rhombohedral Ag₂Cd intermetallic in R-3m, No. 166, fixed Ag₂In cell; GGA-PBEsol; resistivity times mean free path, ρλ (along c) 9.249 10⁻¹⁶ Ω m²
trigonal AuAg₂Sn intermetallic in P3m1, No. 156; r²SCAN; resistivity times mean free path, ρλ (along c) 13.04 10⁻¹⁶ Ω m²
tetragonal W₃Ti₂ intermetallic in I4/mmm, No. 139; GGA-PBEsol; resistivity times mean free path, ρλ (along c) 12.15 10⁻¹⁶ Ω m²
trigonal In₃N₂As in P3m1, No. 156; r2SCAN+rVV10; resistivity times mean free path, ρλ (along c) 137.1 10⁻¹⁶ Ω m²
cubic ReO₃ in Pm-3m, No. 221, (001) plane strained biaxially by +2.4%; GGA-PBEsol; resistivity times mean free path, ρλ (along c) 13.38 10⁻¹⁶ Ω m²; energy relative to the unstrained cell 30.85 meV/atom; mean in-plane stress, positive in tension 14.73 GPa
trigonal Ni₂Ga₃ intermetallic in P-3m1, No. 164, (0001) plane strained biaxially by -1%; GGA-PBEsol; resistivity times mean free path, ρλ (along c) 17.99 10⁻¹⁶ Ω m²; mean in-plane stress, positive in tension -3.142 GPa
LiMg in P4/mmm, 1 + 1 superlattice; GGA-PBEsol; resistivity times mean free path, ρλ (along c) 9.614 10⁻¹⁶ Ω m²
hexagonal tantalum phosphide TaP in P6₃/mmc, No. 194; GGA-PBEsol; resistivity times mean free path, ρλ (along c) 19.77 10⁻¹⁶ Ω m²
LaCu2Si2 in I4/mmm; GGA-PBEsol; resistivity times mean free path, ρλ (along c) 14.42 10⁻¹⁶ Ω m²
Pt2Ga3 in P-3m1; r²SCAN; resistivity times mean free path, ρλ (along c) 25.34 10⁻¹⁶ Ω m²
LaAl2Ga2 in P-3m1; r²SCAN; resistivity times mean free path, ρλ (along c) 17.43 10⁻¹⁶ Ω m²
trigonal TiAl intermetallic in P-3m1, No. 164, (2,2) superlattice; r²SCAN; resistivity times mean free path, ρλ (along c) 31.97 10⁻¹⁶ Ω m²
tetragonal calcium rhodium phosphide CaRh₂P₂ in I4/mmm, No. 139, fixed BaRh₂P₂ cell; r²SCAN; resistivity times mean free path, ρλ (along c) 16.53 10⁻¹⁶ Ω m²
tetragonal sodium tin silicide NaSnSi in P4/nmm, No. 129, fixed NaAlSi cell; r²SCAN; resistivity times mean free path, ρλ (along c) 21.17 10⁻¹⁶ Ω m²
trigonal hafnium titanium nitride Hf₂TiN₃ in P-3m1, No. 164; GGA-PBEsol; resistivity times mean free path, ρλ (along c) 8.550 10⁻¹⁶ Ω m²
AlB2-type ZrB₂; GGA-PBEsol; resistivity times mean free path, ρλ (along c) 24.85 10⁻¹⁶ Ω m²
tetragonal lanthanum ruthenium silicide LaRu₂Si₂ in I4/mmm, No. 139; r²SCAN; resistivity times mean free path, ρλ (along c) 10.31 10⁻¹⁶ Ω m²
B2 RuAl in Pm-3m; r²SCAN; resistivity times mean free path, ρλ (along c) 5.625 10⁻¹⁶ Ω m²
hexagonal CaIn₂ intermetallic in P6₃/mmc, No. 194; GGA-PBEsol; resistivity times mean free path, ρλ (along c) 93.57 10⁻¹⁶ Ω m²
L11 PtCu in R-3m, No. 166, +3% [0001] uniaxial strain; GGA-PBEsol; resistivity times mean free path, ρλ (along c) 12.25 10⁻¹⁶ Ω m²; energy relative to the unstrained cell 9.970 meV/atom; uniaxial stress, positive in tension 7.703 GPa
hexagonal Be in P6₃/mmc, No. 194; r²SCAN; resistivity times mean free path, ρλ (along c) 23.35 10⁻¹⁶ Ω m²
hexagonal HfB₂, under 5 GPa; GGA-PBE; resistivity times mean free path, ρλ (along c) 22.53 10⁻¹⁶ Ω m²
tetragonal NbSiAs in P4/nmm, No. 129, (001) plane strained biaxially by +1%; r²SCAN; resistivity times mean free path, ρλ (along c) 59.51 10⁻¹⁶ Ω m²; energy relative to the unstrained cell 3.453 meV/atom; mean in-plane stress, positive in tension 3.356 GPa
tetragonal titanium molybdenum carbide TiMoC in I-4m2, No. 119, fixed VMoC cell; r²SCAN; resistivity times mean free path, ρλ (along c) 17.02 10⁻¹⁶ Ω m²
tetragonal titanium hydride TiH₂ in P4₂/mnm, No. 136; GGA-PBEsol (remark: doubtful: it relaxed to a cell whose proportions differ from the given one's by over 8%); resistivity times mean free path, ρλ (along c) 28.71 10⁻¹⁶ Ω m²; energy relative to the fluorite structure 240.7 meV/atom
tetragonal sodium aluminum silicide NaAlSi in P4/nmm, No. 129, (001) plane strained biaxially by -1%; GGA-PBEsol (remark: doubtful); resistivity times mean free path, ρλ (along c) 439.8 10⁻¹⁶ Ω m²
tetragonal zirconium titanium carbide ZrTiC₂ in P4/mmm, No. 123, (1,1) superlattice; r²SCAN; resistivity times mean free path, ρλ (along c) 26.08 10⁻¹⁶ Ω m²
tetragonal cadmium iridium silicide CdIrSi₃ in I4mm, No. 107; GGA-PBEsol; resistivity times mean free path, ρλ (along c) 17.09 10⁻¹⁶ Ω m²
tetragonal osmium oxide OsO₂ in P4₂/mnm, No. 136; r²SCAN; resistivity times mean free path, ρλ (along c) 19.70 10⁻¹⁶ Ω m²
hexagonal titanium germanide TiGe in P6₃/mmc, No. 194; GGA-PBEsol; resistivity times mean free path, ρλ (along c) 31.12 10⁻¹⁶ Ω m²
tetragonal tungsten molybdenum nitride WMoN in I-4m2, No. 119; GGA-PBEsol; resistivity times mean free path, ρλ (along c) 10.43 10⁻¹⁶ Ω m²
rock-salt ScAs in Fm-3m, +2% biaxial strain in the (001) plane; GGA-PBEsol; resistivity times mean free path, ρλ (along c) 37.98 10⁻¹⁶ Ω m²; energy relative to the unstrained cell 10.85 meV/atom; mean in-plane stress, positive in tension 4.187 GPa